rhombohedral AlAg (R-3m, #166) by PW91 => density of electronic states g(E) within roughly 0.2 eV on either side of the Fermi level 0.347 states/eV per atom
rhombohedral VGe2Sb (R3m, #160) by PET-OMAD-S (machine-learned potential) (remark: without LO-TO splitting) => highest-frequency Γ mode without LO–TO splitting 260 cm^-1
KSrCO3F (P-6m2) by PBEsol => electron effective mass m* 0.59 m₀
trigonal K2BiAsSnS6 (P3, #143), +1% biaxial strain in the (0001) plane by r²SCAN => harmonic average of the effective mass of holes over crystal directions 1.115 m₀, E_strained − E_unstrained 1.462 meV atom⁻¹, average in-plane stress (σxx + σyy)/2 (tensile > 0) 0.914 GPa